DFT results

Compound  Space group  System  Theory  ΔEf [eV atom⁻¹]  observed
Ca2Fe6O11  No. 166  -  HSE06  -1.97  -
Sc2B  P-3m1  -  r²SCAN  -0.06  -
Mn2Pd  No. 63  -  r²SCAN  -0.36  -
Y2GaP3  No. 160  -  r2SCAN+rVV10  -1.20  -
FeTa2O6  P42/mnm  -  r2SCAN+U+rVV10  -2.85  -
Cs3FeI2Br3F  No. 7  -  r2SCAN+U  -1.64  -
Cu2W2O7  No. 12  -  HSE06  -1.67  -
BiAuO(SO4)  P21/c  -  r2SCAN+rVV10  -1.14  -
ScNiAg3Bi3  No. 25  no spin  r2SCAN+rVV10  -0.20  -
Hf4PtSi5  No. 11  -  r²SCAN  -0.79  -
W4Zn3  C2/m  -  r²SCAN  0.03  -
NiScAlS4  P4/nmm  -  r2SCAN+rVV10  -1.20  -
SrMnWO6  No. 149  -  r2SCAN+U  -2.46  -
AuCAs  No. 10  -  r2SCAN+rVV10  0.03  -
Cu3In  No. 221  -  r²SCAN  0.02  -
Bi6Po2Te4Se3  No. 12  -  r2SCAN+D4  -0.33  -
SnNbSe4  No. 194  -  r2SCAN+rVV10  -0.50  -
CuGe2N3  No. 36  no spin  r²SCAN  -0.02  -
TaSiN3  No. 7  -  r²SCAN  -1.23  -
8H-SiC  P63mc  -  HSE06  -0.28  SiC (β, F-43m): formation enthalpy = -65.27 kJ/mol (298.15 K)
MnCoGe  No. 186  -  r²SCAN  -0.18  -
GaS2  No. 14  -  r2SCAN+rVV10  -0.63  -
Mn2NCl  No. 33  -  r2SCAN+U+rVV10  -0.77  -
GeS4  No. 120  -  r2SCAN+rVV10  -0.15  -